Calculated properties

compound	space group	theory	remark	result	measured
RuB	I41md	r²SCAN	-	electronic DOS in a window of about ±0.2 eV centered on the Fermi energy 0.609 states/eV per atom; Fermi velocity averaged over the Fermi surface 3.272 10⁵ m/s; direction-averaged ωp 4.695 eV; ωp (basal plane) 5.120 eV; c-axis Drude plasma frequency 3.701 eV; orientation-averaged ρλ product 9.892 10⁻¹⁶ Ω m²	-
NaCN	Pnma	PBEsol	-	static relative permittivity 2.9	NaCN (Fm-3m): static permittivity 7.55 (293 K, at 0.1 MHz)
BaPt2BAs	I4mm	HSE06	without LO-TO splitting	highest Γ-point phonon frequency 398 cm⁻¹	-
InAl4Sb5	I-4m2	PET-OMAD-S (machine-learned potential)	-	volume per atom 30.1 Å3/atom	-